compound; system; functional; remark; result
HF-mediated In–O bond scission in [In(OH)3–OSi(OH)3]⁻ (In silicate cluster model) in water; pathway with the entering group first bound to the metal, at 1 M etchant with 3 more explicit waters; PBE0-D3(BJ)/SMD//B3LYP-D4; "this method missed its lab check; includes the metal's uptake of water; the metal may hold too few waters; forms with a further bridge, which can be much lower, were left out"; "Gibbs free energy of the first transition state (In-F bond formation) relative to the separated reactants at 25 °C -9.1 kJ mol⁻¹; Gibbs free energy change from the isolated reactants to the second transition state (involving 2 H transfers) at 25 °C -8.3 kJ mol⁻¹; Gibbs energy ΔG of the In–O bond-breaking transition state TS3 at 25 °C referenced to infinitely separated reactants -6.0 kJ mol⁻¹"
aqueous In–P oxidation reaction between Br2 and the In(OH)2(H2O)–PH2 molecular cluster model of InP; stepwise oxidation mechanism, 3 additional explicit waters, etchant concentration 1 mol/L; PBE0-D3(BJ)/SMD//B3LYP-D4; "this method missed its lab check; no saddle was found, so a constrained structure stands in for it; includes the metal's uptake of water; the metal may hold too few waters"; Gibbs energy of the first transition state relative to the separated reactants, P-Br forms and Br-Br breaks, 25 °C 10.7 kJ mol⁻¹
H3O⁺-assisted cleavage of the Si–O bond by H3PO4 in water for the SiF3-OSi(OH)3 cluster model of SiO2; 3 additional explicit water molecules, 1 M preassociated etchant, associative pathway; r2SCAN-D4/SMD//B3LYP-D4; "this method missed its lab check; in ωB97M-V/SMD it lies below a neighboring minimum, so is no barrier from that side"; ΔG at 25 °C from the separated reactants to the first transition state (Si–O bond formation with hydrogen transfer) 27.0 kJ mol⁻¹
Zr-O bond-breaking reaction in aqueous etching of Zr silicate by the F⁻ ion (cluster model Zr(OH)3-OSi(OH)3); pathway with the entering group first bound to the metal, at 1 M etchant with 3 more explicit waters; PBE0-D3(BJ)/SMD//B3LYP-D4; "this method missed its lab check; includes the metal's uptake of water; the metal may hold too few waters; forms with a further bridge, which can be much lower, were left out"; Gibbs free energy of the first transition state (Zr-F bond formation and Zr-O bond cleavage) relative to the separated reactants at 25 °C 8.4 kJ mol⁻¹
the aqueous cleavage of the Ge-O bond of GeF3-OSi(OH)3 (a cluster model of a silicate of Ge) by HF2⁻; 3 further explicit waters, etchant at 1 mol/L, associative path; ωB97M-V/C-PCM//B3LYP-D4; "this method missed its lab check; no saddle was found, so a constrained structure stands in for it"; ΔG at 25 °C from the separated reactants to the first transition state (Ge–F bond formation with hydrogen transfer) 7.0 kJ mol⁻¹
the aqueous cleavage of the Si-N bond of SiF3-NHCH3 (a cluster model of SiCN) by HF2⁻; 3 further explicit waters, etchant at 1 mol/L, associative path; DLPNO-CCSD(T)/CBS//B3LYP-D4 plus ωB97M-V/SMD solvation; "this method missed its lab check; no saddle was found, so a constrained structure stands in for it; in ωB97M-V/SMD it lies below a neighboring minimum, so is no barrier from that side"; Gibbs free energy of the first transition state (Si-F bond formation) relative to the separated reactants at 25 °C 28.0 kJ mol⁻¹
the aqueous cleavage of the Si-O bond of Si(OH)3-OSi(CH3)3 (a cluster model of a silylated oxide or low-k film) by water; 3 further explicit waters, in pure water, associative path; ωB97M-V/SMD//B3LYP-D4; "this method missed its lab check; in ωB97M-V/SMD it lies below a neighboring minimum, so is no barrier from that side"; "free energy of activation from the separated reactants to the first transition state at 25 °C (Si–O bond formation with 2 hydrogen transfers) 95.2 kJ mol⁻¹; ΔG‡(TS2, H transfer) measured from the separated reactants at 25 °C 93.9 kJ mol⁻¹; Gibbs energy ΔG of the Si–O bond-breaking transition state TS3 at 25 °C referenced to infinitely separated reactants 75.7 kJ mol⁻¹"
Si-C bond cleavage of the SiF3-CH2Cl cluster by F⁻ in aqueous solution (pristine or plasma-exposed low-k film model); with 3 extra explicit water molecules and 1 M etchant, via an associative route; ωB97M-V/C-PCM//B3LYP-D4; "this method missed its lab check; no saddle was found, so a constrained structure stands in for it"; Gibbs free energy of the first transition state (Si-F bond formation) relative to the separated reactants at 25 °C 37.2 kJ mol⁻¹
hydrolysis of the Ge–O bond of Ge(OH)3-OSiH3 (a cluster model of SiGe oxide) in aqueous solution; associative reaction in pure water with 4 more waters included explicitly; ωB97M-V/C-PCM//B3LYP-D4; "this method missed its lab check; in ωB97M-V/SMD it lies below a neighboring minimum, so is no barrier from that side"; "Gibbs free energy of the first transition state (Ge-O bond formation) relative to the separated reactants at 25 °C 27.0 kJ mol⁻¹; Gibbs free energy change from the isolated reactants to the second transition state (involving 2 H transfers) at 25 °C 60.4 kJ mol⁻¹; relative Gibbs energy of the third transition state (hydrogen transfer, 25 °C, separated reactants = 0) 53.3 kJ mol⁻¹; Gibbs free energy of the fourth transition state (Ge-O bond cleavage) relative to the separated reactants at 25 °C 38.6 kJ mol⁻¹"
the aqueous cleavage of the Si-N bond of Si(NH2)2(OH)-NHSiH3 (a cluster model of silicon nitride) by H3PO4; 4 further explicit waters, etchant at 1 mol/L, associative path; LC-ωPBE-D3(BJ)/SMD//B3LYP-D4; "this method missed its lab check; the vibrations don't confirm a saddle"; Gibbs free energy of the first transition state (Si-O bond formation) relative to the separated reactants at 25 °C -5.0 kJ mol⁻¹
HCl-assisted aqueous H2O2 oxidation of Si-H in the Si(OSiH3)(SiH3)2-H model cluster of native silicon oxide; stepwise oxidation mechanism, with 3 additional explicit waters, etchant as a preformed complex at 1 M; ωB97M-V/C-PCM//B3LYP-D4; "this method missed its lab check; in ωB97M-V/SMD it lies below a neighboring minimum, so is no barrier from that side"; free energy of activation from the separated reactants to the first transition state at 25 °C (Si–O bond formation with 2 hydrogen transfers) 114.8 kJ mol⁻¹
Si–H bond-breaking reaction of the model silicon cluster SiH(SiH3)F-H with water in the aqueous phase; associative reaction in pure water with 3 more waters included explicitly; PBE0-D3(BJ)/SMD//B3LYP-D4; "this method missed its lab check; in ωB97M-V/SMD it lies below a neighboring minimum, so is no barrier from that side"; free energy of activation from the separated reactants to the first transition state at 25 °C (Si–O bond formation with 2 hydrogen transfers) 57.2 kJ mol⁻¹